First-principles data

Crystal & Theory & Remark & Log10 of the high-pressure rate constant in s⁻¹ (200 °C) & Log10 of the high-pressure rate constant in s⁻¹ (300 °C) & Log10 of the high-pressure rate constant in s⁻¹ (400 °C) \\
\hline
gas-phase reaction Se(OiPr)2 → SeH(OiPr) + Me2CO & transition-state theory on ωB97M-V//PBE0-D3(BJ) & not checked against measurements & -12.2 & -7.7 & -4.5 \\
gas-phase reaction SiCl3(NHEt) → SiCl3(NH2) + C2H4 & transition-state theory on PBE0-D3(BJ) & not checked against measurements & -20.3 & -14.4 & -10.2 \\